Computed values

Within rev-vdW-DF2, CNH<sub>2</sub>(ads) → CNH(ads) + H(ads) on the Pt(111) surface (remark: not checked against measurements) is found to have a surface reaction energy ΔE, each adsorbate in its own cell of 0.63 eV.
The reaction Ga(C2H5)2* → GaH(C2H5)* + C2H4(g) (β-hydride elimination; the group's β H atom goes to the Ga atom that bore the alkyl) at the two atoms of one dimer (Ge-Ga(C2H5)2 and Ge-H) on otherwise H-covered Si(001)-2×1, with its top layer of Ge (2.36 nm² cell) was studied in HSE06-D3(BJ)//r2SCAN+rVV10 (remark: not checked against measurements), where its energy of the separated products relative to the initial state equals 1.55 eV, its reaction energy with the products still adsorbed equals 0.97 eV and its desorption energy of the gas-phase product equals 0.58 eV.
Within rev-vdW-DF2 on r2SCAN+rVV10 geometries, the reaction Ge-Se + HCl → Ge-Cl + H-Se of one molecule with one Ge-Se bond in amorphous GeSe2 (at one 2.36 Å bond picked as typical, with the attacked Ge bonded to 4 Se, and the leaving Se to 2 Ge at an angle of 102° to the bond) (remark: the same calculation in r2SCAN+rVV10 missed its lab check on reaction energies; a learned potential made the glass) is found to have a ΔE<sub>r</sub> with respect to the isolated gas molecule and the empty glass host (exothermic if < 0) of 0.39 eV.
The reaction In-O + H2S → In-SH + H-O of one molecule with one In-O bond in glassy InGaZnO<sub>4</sub> (at one 2.07 Å bond picked for a low transition state and for a low product, with the attacked In bonded to 5 O, and the leaving O to 1 Zn, 2 Ga and 1 In at angles of 93°, 117° and 129° to the bond) was studied in rev-vdW-DF2 on r2SCAN+rVV10 geometries (remark: the same calculation in r2SCAN+rVV10 missed its lab check on reaction energies; a learned potential made the glass; other bonds change too; the search is unsure in glasses with a metal; the molecule splits at another bond first; the attacked bond doesn't fully break), where its ΔE<sub>r</sub> with respect to the isolated gas molecule and the empty glass host (exothermic if < 0) equals -0.05 eV.
the reaction CH3OH* → CH3O* + H* on Ru(0001) precovered with 2.0 CH2CHCHCH2 per nm² (1.02 nm² cell) was studied in rev-vdW-DF2 (remark: not checked against measurements), where its surface reaction energy ΔE, each adsorbate in its own cell equals -0.61 eV.
Within rev-vdW-DF2, the elementary step SiCl<sub>4</sub>* → SiCl<sub>3</sub>* + Cl* on the Cl-precovered (4.4 per nm²) Si-terminated Mo<sub>3</sub>Si(110) surface (1.35 nm² cell) (remark: not checked against measurements) is found to have a surface reaction energy ΔE, each adsorbate in its own cell of -1.33 eV.
HCHO(ads) → CH<sub>2</sub>(ads) + O(ads) on the Ir(100) surface was studied in r2SCAN+rVV10//rev-vdW-DF2 (remark: not checked against measurements), where its surface reaction energy ΔE, each adsorbate in its own cell equals -0.18 eV.
Within r2SCAN+rVV10, the etch step (*NH)2(*O)SiF + HCl(g) → (*NH)2SiClF + *OH (HCl breaking the Si-O back bond) on a-Si<sub>2</sub>N<sub>2</sub>O (1.7 NH<sub>2</sub> nm⁻², 3.4 OH nm⁻², 3.4 NH nm⁻²) (at the Si that starts bonded to F at 1.59, O at 1.64, N at 1.69 and N at 1.71 Å, whose 1.64 Å bond breaks, 1.18 nm² cell) (remark: not checked against measurements; its edge-sharing tetrahedra may be unusually reactive; one patch of a glass that a learned potential made; one site of one small amorphous model; the surface is metastable, as it has a lower form) is found to have a reaction energy from separated reactants to product of -0.19 eV.
Within rev-vdW-DF2, the reaction Zr(CH2)* → Zr* + CH2* on Al-terminated D023-ZrAl3(110) (remark: this method puts whole depositions too far uphill) is found to have a surface reaction energy ΔE, each adsorbate in its own cell of 0.04 eV.
the reaction SiHF3* → SiHF2* + F* on Rh(100) was studied in RPBE//rev-vdW-DF2 (remark: not checked against measurements), where its surface reaction energy ΔE, each adsorbate in its own cell equals 0.73 eV.
AlH(CH<sub>3</sub>)<sub>2</sub>* → AlH(CH<sub>3</sub>)* + CH<sub>3</sub>* on I-precovered (5.2 nm⁻²) Al/Sc-terminated Al<sub>3</sub>Sc(111) (1.16 nm² cell) was studied in RPBE//rev-vdW-DF2 (remark: this method puts whole depositions too far uphill; an adsorbed state may be short-lived), where its surface reaction energy ΔE, each adsorbate in its own cell equals 0.07 eV.
The etch step *TiI2 + *I → TiI3(g) (the Ti is an adatom, and takes I from the terrace) on Ti(0001) with 3.4 I per nm² on its terrace (1.19 nm² cell) was studied in RPBE//r2SCAN+rVV10 (remark: not checked against measurements; its electronic state is in doubt; r2SCAN+rVV10's magnetism here may be an artefact; the product is barely a minimum), where its surface reaction energy before product desorption equals 0.34 eV.
the reaction cyclo[CH2CHCHCHCHCH]* → C6H6* + H* on Mo/Si-terminated tetragonal MoSi2(110) was studied in rev-vdW-DF2 (remark: not checked against measurements), where its surface reaction energy ΔE, each adsorbate in its own cell equals 0.17 eV.
MoO<sub>2</sub>I(ads) → MoO<sub>2</sub>(ads) + I(ads) on Si-terminated Mo<sub>5</sub>Si<sub>3</sub>(110) was studied in rev-vdW-DF2 (remark: this method puts whole depositions too far uphill), where its surface reaction energy ΔE, each adsorbate in its own cell equals 0.12 eV.
Within r2SCAN+rVV10, the reaction OH* + H2O2 → OOH* + H2O (surface group's replacement) on hydroxylated hexagonal La<sub>2</sub>O<sub>3</sub>(0001) with a surface OH concentration of 10.0 × 10¹⁴ cm⁻² (1.20 nm² cell) (remark: not checked against measurements; the product isn't quite the equation's) is found to have an energy change on going from the separated reactants to the separated products of -0.39 eV, an energy of the adsorbed products relative to the separated reactants, before desorption of -0.86 eV and a desorption energy of the gaseous product of 0.47 eV.
Within r2SCAN+rVV10//rev-vdW-DF2, Al(CH<sub>3</sub>)Cl(ads) → Al(CH<sub>3</sub>)(ads) + Cl(ads) on Al-terminated Ni<sub>2</sub>Al<sub>3</sub>(10-11) (remark: this method puts whole depositions too far uphill) is found to have a surface reaction energy ΔE, each adsorbate in its own cell of -0.56 eV.